DFT results

SiF4 on Si-terminated CoSi2(111) | RPBE//rev-vdW-DF2 (remark: the same calculation in rev-vdW-DF2 missed its lab check) | adsorption energy (negative if bound): 0.08 eV | formation energy (against HF(g), SiH4(g) and H2(g)): -4.55 eV
O2/β-Si3N4(0001) adsorption system with site densities of 6.0 per nm² for NH2 and 6.0 per nm² for NH, 0.67 intact molecules per nm² | r²SCAN+rVV10 (remark: not checked against measurements) | adsorption energy (negative if bound): -0.13 eV
Mo(110) with adsorbed (CH3)2NNH2 | optB88-vdW//rev-vdW-DF2 (remark: the same calculation in rev-vdW-DF2 missed its lab check) | adsorption energy (negative if bound): -1.80 eV | formation energy (against CH4(g), NH3(g) and H2(g)): 1.57 eV
Al(C2H5)2(acac) adsorbed on Al-terminated θ-CuAl2(001), acac: acetylacetonate | r²SCAN+rVV10//rev-vdW-DF2 (remark: the same calculation in rev-vdW-DF2 missed its lab check) | adsorption energy (negative if bound): -2.04 eV | formation energy (against Al(s), CH4(g), H2O(g) and H2(g)): 5.10 eV
WCl5 on Si(111) terminated by one H atom per surface Si atom, 0.87 intact molecules per nm² | r²SCAN+rVV10 (remark: not checked against measurements) | adsorption energy (negative if bound): -0.39 eV
acetylacetone (enol) adsorbed on bare monoclinic ZrO2(-111), 0.75 intact molecules per nm² | HSE06-D3//r²SCAN+rVV10 (remark: at best metastable, as a reacted form is lower in r2SCAN+rVV10) | adsorption energy (negative if bound): -1.88 eV
SeEt2 adsorbed on α-cristobalite SiO2(101) with 4.9 single silanols per nm², coverage 0.61 per nm², intact | r²SCAN+rVV10 (remark: this method missed its lab check) | adsorption energy (negative if bound): -0.74 eV
Si2Cl6 adsorbed on the fluorinated m-HfO2(-111) surface with a surface F density of 18.3 nm⁻², 0.76 intact molecules per nm² | rev-vdW-DF2//r²SCAN+rVV10 (remark: not checked against measurements; the surface is metastable, as it has a lower form) | adsorption energy (negative if bound): -0.41 eV
Ir(EtCp)(cod) adsorbed on Ir(111), cod: 1,5-cyclooctadiene | RPBE//rev-vdW-DF2 (remark: the same calculation in rev-vdW-DF2 missed its lab check) | adsorption energy (negative if bound): 0.24 eV | formation energy (against Ir(s), CH4(g) and H2(g)): 17.92 eV
Zr(NEtMe)4 adsorbed on TiN(111), with a full layer of NH in the places of the next N, 0.68 intact molecules per nm² | r²SCAN+rVV10 (remark: not checked against measurements; an idealized termination) | adsorption energy (negative if bound): -0.98 eV
TaF5 adsorbed on the clean RuAl(110) surface, 1.00 intact molecules per nm² | r²SCAN+rVV10 (remark: this method missed its lab check; counts from the monomer, though the vapour can be largely dimers) | adsorption energy (negative if bound): -1.74 eV
BCl3 on fluorinated rutile SnO2(110) (4.7 terminal F and 4.7 bridging F per nm²), 0.78 intact molecules per nm² | r²SCAN+rVV10 (remark: not checked against measurements; depends on the slab's thickness; at best metastable, as a reacted form is lower in r2SCAN+rVV10) | adsorption energy (negative if bound): -0.42 eV